Simulation summary

Holes in the valence band of monoclinic Sr3WO6 in C2/m, monoclinic was studied in HSE06 + SOC, where its Seebeck coefficient at 600 K (doping 1e+18 per cm³) equals 802 μV/K, its Seebeck coefficient at 600 K (doping 1e+19 per cm³) equals 604 μV/K, its Seebeck coefficient at 600 K (doping 1e+20 per cm³) equals 408 μV/K and its Seebeck coefficient at 600 K (doping 1e+21 per cm³) equals 226 μV/K.
Hf2MoO6 in P-1 was studied in r2SCAN+U, where its magnetic moment equals 0.22 μB/atom.
Within HSE06, triclinic BaAg2GeTe3S in P1, triclinic is found to have an electronic permittivity of 7.74, a refractive index of 2.78, a birefringence of 0.232, a reflectance below the gap of 0.222 and an electronic polarisability of 39.4 Å³ per formula unit.
Within r2SCAN+U, tetragonal CrTiWO6 in P42nm, tetragonal (at T = 600 K) is found to have a frequency below which heat is carried in 100 nm grains (50%) of 97 cm-1 and a frequency below which heat is carried in 100 nm grains (90%) of 279 cm-1.